1. SiH2Cl2 adsorbed on Si-terminated PtSi(011) (axes b < a < c) precovered with 3.8 CH3 per nm², 1.58 nm² cell: rev-vdW-DF2 Cl–Si bond length in the adsorbate 2.07 Å, Si–H bond length in the adsorbate 1.48 Å